* monoclinic Pt2Nb2MoWS12 in C2, #5: rev-vdW-DF2 avg. NN distance at the Nb site (6 neighbors) 2.495 Å